Q: What does DFT-PBEsol give for orthorhombic BaSi$_6$N$_8$ (space group Imm2, orthorhombic) (strained +3.6% in shear between [001] and [010])?
A: The calculated band-gap energy is 3.17 eV.

Task: estimate the PET-MAD-S 1.6 (machine-learned potential) result for trigonal Ca$_2$PCl (space group P3m1, trigonal) (remark: without LO-TO splitting).
Answer: highest optical phonon frequency at Γ 273 cm⁻¹

In experiments on Al0.5In0.5N (alloy, wurtzite, P63mc), the optical gap is 2.56 eV (film, sputtered on sapphire, degenerate n-type 10^20-10^21 cm-3, Burstein-Moss shifted).
Task: estimate the hybrid DFT (HSE06) result for trigonal InAlN$_2$ (space group P3m1, trigonal) (constrained to the GaAlN$_2$ lattice).
Answer: calculated band-gap energy 2.78 eV

Task: estimate the DFT-PBE result for orthorhombic PtNiAl$_2$ (space group Pmn2$_1$, orthorhombic) (-2% (100) biaxial strain).
Answer: average DOS within approximately ±0.2 eV of the Fermi level 0.338 states/eV per atom, strain energy 7.159 meV/atom and mean in-plane stress σ$_∥$ (positive = tensile) -4.395 GPa

Q: What does PET-OMat-S (machine-learned potential) give for trigonal Ga$_2$PAs (space group P3m1, trigonal)?
A: The elastic constant C$_{44}$ is 34.95 GPa, the Poisson's ratio (Hill) is 0.240, the empirically predicted hardness H$_V$ is 6.319 GPa, the longitudinal acoustic velocity (polycrystalline average) is 5.175 km s⁻¹, the polycrystalline shear wave velocity is 3.028 km s⁻¹ and the Θ$_D$ (elastic) is 355.1 K.

Task: estimate the DFT-PBEsol result for trigonal Cu$_2$SSe (space group P3m1, trigonal) (+1% (0001) biaxial strain).
Answer: out-of-plane strain ε$_⊥$ for the (0001) orientation -0.504 %

Task: estimate the GFN1-xTB (tight binding) result for trigonal SnSi$_3$C$_2$Ge$_2$ (space group P3m1, trigonal).
Answer: average DOS within approximately ±0.2 eV of the Fermi level 0.271 states/eV per atom

Q: What does HSE06@PBE give for rhombohedral GaBAs$_2$ (space group R3m, rhombohedral)?
A: The calculated band-gap energy is 0.90 eV.

Task: estimate the DFT-PBE result for a sheet of WS2 (-1% biaxial strain in its plane).
Answer: electron affinity χ 3.68 eV

Q: What does DFT-PBE give for trigonal ZrSiC$_2$ (space group P3m1, trigonal) (remark: doubtful: the cell is unstable against strain in DFT)?
A: The bulk modulus K is 158 GPa.

Q: What does hybrid DFT (HSE06) give for monoclinic PtP$_2$ (space group C2/c, monoclinic) (constrained to the NiP$_2$ lattice) (remark: doubtful)?
A: The calculated direct band gap is 0.574 eV.

Q: What does DFT-PBEsol give for tetragonal FeCoPt (space group I4mm, tetragonal)?
A: The net spin moment is 1.56 μB per atom.

Task: estimate the DFT (r2SCAN) result for KHF2 (space group I4/mcm) (+0.75% uniaxial strain along [100]).
Answer: m$_e$* 0.57 m_e

Task: estimate the PET-OMAD-S (machine-learned potential) result for tetragonal Re$_5$As$_4$ (space group I4/m, tetragonal).
Answer: ΔH$_f$ 0.16 eV per atom

Experiment gives unstrained SnO2 (rutile, P42/mnm) a band gap of 3.7 eV (0 K).
Task: estimate the HSE06@PBE result for rutile SnO$_2$ (space group P4$_2$/mnm, tetragonal) (under biaxial strain of +1.6% in the (001) plane, other dimensions fixed).
Answer: calculated band-gap energy 2.53 eV

Q: What does WC give for a sheet of VMoS2Se2 (remark: doubtful)?
A: The work function is 4.83 eV.

Task: estimate the r²SCAN+rVV10 result for cubic WO (space group Pm$\bar{3}$m, cubic).
Answer: calculated band-gap energy 0.00 eV

Task: estimate the DFT-PBE result for tetragonal RbCd$_2$AsSe (space group I$\bar{4}$m2, tetragonal) (remark: without LO-TO splitting).
Answer: highest optical phonon frequency at Γ 184 cm⁻¹

Task: estimate the PET-MAD-S 1.6 (machine-learned potential) result for tetragonal BaSrHfSnO$_6$ (space group P4$_2$/mmc, tetragonal) (-4.5% (001) biaxial strain).
Answer: cell volume per atom 13.1 Å³/atom

Q: What does PBE+D3(BJ) give for rhombohedral Al$_2$SeTe$_2$ (space group R$\bar{3}$m, rhombohedral)?
A: The ρ is 5.233 g/cm^3, the average nearest-neighbor distance ⟨d$_{NN}$⟩ is 2.691 Å, the a is 3.848 Å, the c-axis lattice parameter is 28.81 Å and the ⟨d$_{NN}$⟩ (Al site, 6-fold coordination) is 2.729 Å.

Measurements on SnS (Pnma) find a longitudinal speed of sound of 3715 m/s (ultrasonic pulse echo) and a transverse speed of sound of 1701 m/s (ultrasonic pulse echo). Measurements on SnS (phase not stated) find a Debye temperature of 270 K (80 K).
Q: What does DFT-PBE give for rocksalt SnS (space group Fm$\bar{3}$m, cubic)?
A: The longitudinal acoustic velocity (polycrystalline average) is 4.387 km s⁻¹, the polycrystalline shear wave velocity is 2.499 km s⁻¹ and the Θ$_D$ (elastic) is 283.5 K.

Task: estimate the DFT (r2SCAN) result for TiMoRu2 (space group P4/mmm).
Answer: cell volume per atom 14.6 Å³/atom

Q: What does PBE+D3(BJ) give for orthorhombic NbMo$_3$S$_8$ (space group Imm2, orthorhombic) (-0.8% [100] uniaxial strain)?
A: The strain energy is 0.833 meV/atom and the tension-positive uniaxial stress is -1.691 GPa.

Task: estimate the DFT (LDA) result for tetragonal YSc$_2$InN$_4$ (space group I$\bar{4}$m2, tetragonal).
Answer: cell volume per atom 12.1 Å³/atom